ωB97M-V/C-PCM//B3LYP-D4 run on aqueous Ge-O scission with H3PO4 as the etching species (GeCl(OH)2-OGeH3 cluster for GeO2), 3 additional explicit H₂O, etchant at 1 mol L⁻¹, associative reaction path (remark: this method missed its lab check) finished: Gibbs energy barrier at 25 °C (largest rise from the reactants or any minimum reached first) = 38.1 kJ/mol, log10 of the Eyring rate per bond in s⁻¹ (25 °C, 1 mol/L of etchant) = 6.1
r²SCAN run on GaAlAs2 (P-4m2) with Be on 6.25% of the Ga sites (6.8×10²⁰ cm⁻³), ordered alloy, periodic array of neutral dopants, at the undoped r2SCAN lattice, no spin-orbit coupling (remark: not checked against measurements) finished: dopant scattering potential for holes (rms matrix element times cell volume, between states 0.55 Å⁻¹ apart and 0.21 eV from the band edge) = 15 eV Å³
LAK on r2SCAN geometries run on low-density a-InGaZnO4 (ρ = 5.24 g/cm³), O atom (bonded to 1 In and 2 Ga; 2.92 Å from the defect) at an O vacancy with one H 2.1 Å away (charge -1; as H on metal; the missing O was bonded to 2 Ga and 1 Zn; the metals nearest to the vacant site are Ga at 1.4 Å, Ga at 1.4 Å, Zn at 1.9 Å, Ga at 3.8 Å and In at 3.8 Å) (remark: such values missed their lab check; a learned potential made the glass; metals trap two of the electrons, and in HSE06 such forms are almost never as stable as charge +1) finished: quadrupole coupling C_Q of ¹⁷O = 5.44 MHz
GGA-PBEsol run on α-cristobalite SiO2(101) with 4.9 single silanols per nm², band of the umbrella of CH3 bonded to Hf (one mode per cell) at the reacting site after the step O-H* + HfCp2Me2 → O-Hf(C5H5)2Me* + CH4, 1.6 nm² cell (remark: not checked against measurements; the product may have lower forms; rough, from few k-points) finished: infrared intensity (per cell, summed over both in-plane directions) = 46 km/mol
r2SCAN+rVV10//rev-vdW-DF2 run on reaction 28/5 CuAl(s) + [CuCl]4(g) → 16/15 Cu9Al4(s) + 2/3 [AlCl3]2(g) (remark: this method missed its lab check, putting depositions too far uphill) finished: electronic reaction energy = -6.57 eV, reaction free energy with each gas at 1 bar (200 °C) = -6.12 eV, reaction free energy with each gas at 1 bar (300 °C) = -6.03 eV, reaction free energy with each gas at 1 bar (400 °C) = -5.95 eV
ωB97M-V/SMD//B3LYP-D4 run on SiGe cluster model SiH3-GeH3 at the first transition state of its H3PO4-facilitated Si–Ge hydrolysis in water, 3 further explicit waters, etchant at 1 mol/L, direct path with no adduct; at this point: Si-O forms, Si-Ge breaks and H transfer finished: Si-Ge Wiberg bond order (bond to the leaving group) = 0.42, intrinsic atomic orbital charge on the central Si = 0.85 e, intrinsic atomic orbital charge on the leaving Ge = -0.22 e, Si-O Wiberg bond order (forming bond) = 0.54
HSE run on 4H-SiC (P63mc), Pd on Si's site, 4H polytype, charge +1, spin 1/2, on the hexagonal site of Si, about C3v symmetry, nucleus: C with 3 Si at 1.88 to 1.90 Å and 1 Pd at 2.02 Å, 3.38 Å from the atom with the most spin, mean of 3 alike finished: principal ¹³C hyperfine value (smallest in size) = -1.89 MHz, principal ¹³C hyperfine value (middle in size) = -2.80 MHz, principal ¹³C hyperfine value (largest in size) = 14.9 MHz, core-polarization part of the isotropic ¹³C hyperfine coupling = -5.16 MHz
r2SCAN with a full core hole run on amorphous InGaO_x (In/Ga = 2/1), mean spectrum of 8 random O atoms, non-defective cell, melt-quench realization 2, spectrum broadened by 1 eV, photon energies calibrated using the experimental ZnO peak (remark: not checked against measurements; a learned potential made the glass) finished: peak cross-section of the O K-edge absorption (1st of 2 peaks) = 0.96 Mb, peak cross-section of the O K-edge absorption (2nd of 2 peaks) = 0.75 Mb
harmonic transition-state theory on rev-vdW-DF2 run on elementary step Pt(CH2CHCH2)* + O* → Pt(CH2CCH2)* + OH* on Pt(111) (remark: this method missed its lab check on barriers) finished: log10 of the forward rate constant in s⁻¹ (200 °C, per site at unit coverages) = -0.2, log10 of the forward rate constant in s⁻¹ (300 °C, per site at unit coverages) = 2.1, log10 of the forward rate constant in s⁻¹ (400 °C, per site at unit coverages) = 3.7, log10 of the backward rate constant in s⁻¹ (300 °C, per site at unit coverages) = 4.4
HSE06 on r2SCAN+rVV10 geometries run on antiferroelectric orthorhombic (Pbca) ZrO2 doped with nitrogen at 3.12% of the anion sites and compensated by vacancies at 1.56% of the oxygen sites, sharing the in-plane lattice of the polar phase's (001) film at -2% biaxial strain, in the orientation where its own energy is lowest, Zr32O61N2 computational cell (remark: not checked against measurements) finished: highest filled level relative to the polar Pca21 film's (aligned at the anions) = 0.09 eV, lowest empty level relative to the polar Pca21 film's (aligned at the anions) = -0.08 eV
PBEsol on r2SCAN geometries run on tungsten mononitride (Pm-3m, cubic), vanadium on the tungsten site (remark: not checked against measurements) finished: solution energy (against bulk V and bulk W) = -0.61 eV
rev-vdW-DF2 run on one H solute atom at a substitutional site 2.0 Å under the FM Ni(111) surface, H against the vacancy wall, formation of the vacancy counted (remark: this method missed its lab check on pure metals) finished: substitution energy (H taken from gaseous ½ H2, Ni returned to ferromagnetic solid Ni) = 1.19 eV, segregation energy (from the like site 4.0 Å deep, negative if this site is favored) = -0.21 eV